Computed values

At the r²SCAN level, the (103) surface of Mg3Mo2O9 in Pnma (remark: perhaps lowered by a distortion) shows a surface energy of 0.55 J/m².